r2SCAN+rVV10 predicts that indium carbide (InC) [Pcc2, orthorhombic] has a calculated band gap of 0.00 eV.
r²SCAN gives yttrium manganese nitride (Y4MnN5) [C2/m, monoclinic] a calculated band gap of 0.42 eV.